| crystal | space group | method | remark | me* [m_e] |
|---|---|---|---|---|
| La6N2O2SeS3 | Cm, #8 | r2SCAN | - | 1.02 |
| Cd2MgSTe2 | I-4m2 | r2SCAN | - | 0.16 |
| magnesium molybdate (MgMoO4) | Cmcm, #63 | HSE06 | - | 2.96 |
| Al2Ga2Sr2Te5S3 | P1, #1 | PBEsol | - | 0.32 |
| RhKSSe | R3m, #160 | LDA | - | 0.37 |
| ZnNaP | P-6m2, #187 | PBEsol | - | 0.40 |
| Ag4ICl3 | Pm-3m | GFN1-xTB (tight binding) | - | 0.62 |
| RbBrF2 | P63/mmc, #194 | PBEsol | - | 1.09 |
| Mg2Ge2PAs3 | C2, #5 | PBEsol | - | 0.09 |
| Sr4TeSe3 | R-3m, #166 | PBEsol | - | 0.36 |
| Cd3Al3Bi3SeS2 | Cm | HSE06 | doubtful: the gap is so narrow that the bands may be inverted | 0.05 |
| HfNa2Rb2S4 | C222, #21 | PBEsol | - | 0.49 |
| BiCa4S2Br | I4/mmm, #139 | PBEsol | doubtful | 0.35 |
| CdRbSbBr3Cl3 | P1, #1 | r2SCAN | - | 1.15 |
| AgAsSnS4 | Imma, #74 | r2SCAN | - | 0.35 |
| Ga2SiS | I-42d, #122 | LDA | doubtful | 0.43 |
| GeSi6C7 | R3m, #160 | TASK | - | 0.38 |
| MnTiBa2O6 | Fm-3m, #225 | HSE06 | not the ground state; doubtful | 0.41 |
| Ba2Ca3Bi2O2 | P-4m2 | r2SCAN | - | 0.21 |
| SnHf2SSe5 | Cm, #8 | r2SCAN+rVV10 | - | 0.43 |
| Zn3Be2S5 | R3m, #160 | r2SCAN | - | 0.42 |
| In4TlCl2Br3 | C2/m, #12 | r2SCAN | doubtful | 0.30 |
| In2PAs | R-3m, #166 | TASK | - | 0.07 |
| CdNaP | F-43m, #216 | HSEsol | - | 0.07 |
| AlY3Sb4 | R3m, #160 | BLYP | - | 0.10 |
| SnMg2SiP4 | I-4, #82 | GLLB-SC | doubtful | 0.57 |
| RhZnTlI6 | P312, #149 | r2SCAN-L | - | 0.82 |
| CdGeTeO6 | P312 | r2SCAN | - | 0.29 |
| Cs2KI3 | P-3m1 | PBEsol | - | 0.33 |
| Y4N2Br5Cl | Cm | r2SCAN+D3(BJ)-ATM | - | 1.15 |
| RbH2SI | Pmma, #51 | r2SCAN | - | 0.43 |
| NaSbOCl4 | C2/m, #12 | HSE06+D3(BJ) | - | 0.48 |